Within r²SCAN, Ta6Mg4GeC8 in P2/m, no. 10 is found to have a density of 8.93 g/cm³, an energy above competing phases of 118 meV/atom, a cohesive energy of 6.65 eV/atom and a states at Fermi level of 0.22 per eV per atom.
Within r²SCAN, In7Au3 in Im-3m, no. 229 is found to have a density of 9.77 g/cm³, an energy above competing phases of 87 meV/atom, a cohesive energy of 2.89 eV/atom and a states at Fermi level of 0.44 per eV per atom.
NaWO3 in P4/mbm was studied in r²SCAN, where its density equals 7.36 g/cm³, its energy above competing phases equals 1 meV/atom, its cohesive energy equals 5.81 eV/atom and its states at Fermi level equals 0.20 per eV per atom.
Within r²SCAN, MgSb2S4 in Pnma, no. 62 is found to have a density of 4.01 g/cm³, an energy above competing phases of 16 meV/atom and a cohesive energy of 3.35 eV/atom.
Within PBEsol, Ta6CN2 in P312, no. 149 is found to have a density of 15.70 g/cm³, an energy above competing phases of -13 meV/atom and a states at Fermi level of 0.29 per eV per atom.
Zr8N9 in P63/mmc was studied in r²SCAN, where its density equals 6.80 g/cm³, its energy above competing phases equals 106 meV/atom, its cohesive energy equals 7.00 eV/atom and its states at Fermi level equals 0.30 per eV per atom.
Within r²SCAN, ilmenite-type TiSnO3 in R-3 is found to have a density of 4.43 g/cm³, an energy above competing phases of 11 meV/atom and a cohesive energy of 5.84 eV/atom.
Ag5CuPt3 in Imm2, no. 44 was studied in r2SCAN+rVV10, where its density equals 13.99 g/cm³, its cohesive energy equals 4.26 eV/atom and its states at Fermi level equals 0.294 per eV per atom.
Within r²SCAN, Ti5Ba2O7N2 in Fmm2, no. 42 is found to have a density of 5.58 g/cm³, an energy above competing phases of 32 meV/atom, a cohesive energy of 6.50 eV/atom and a states at Fermi level of 0.25 per eV per atom.
Within r2SCAN+rVV10, Al2Li2GeTe6 in I-42d, no. 122 is found to have a density of 4.38 g/cm³, an energy above competing phases of 385 meV/atom, a cohesive energy of 2.94 eV/atom and a states at Fermi level of 0.27 per eV per atom.
ZnMgSiO4 in Imma, no. 74 was studied in r²SCAN, where its density equals 4.54 g/cm³, its energy above competing phases equals 72 meV/atom and its cohesive energy equals 5.34 eV/atom.
Zr8Ru7OsTe8 in F-43m was studied in r²SCAN, where its density equals 8.81 g/cm³, its energy above competing phases equals 24 meV/atom and its cohesive energy equals 5.62 eV/atom.
BeCN2 in P-1, no. 2 was studied in r²SCAN, where its density equals 2.13 g/cm³, its energy above competing phases equals 66 meV/atom and its cohesive energy equals 5.77 eV/atom.
Sc5Nb2B8C2H2 in R-3m, no. 166 (spin polarisation off) was studied in r²SCAN, where its density equals 4.52 g/cm³, its cohesive energy equals 6.16 eV/atom and its states at Fermi level equals 0.161 per eV per atom.
SnTiO4 in Pmma, no. 51 was studied in r2SCAN+U, where its density equals 5.07 g/cm³ and its energy above competing phases equals 67 meV/atom.
Within BEEF-vdW, CaLaPd6 in P4/mmm is found to have a density of 8.98 g/cm³, an energy above competing phases of 5 meV/atom and a states at Fermi level of 0.52 per eV per atom.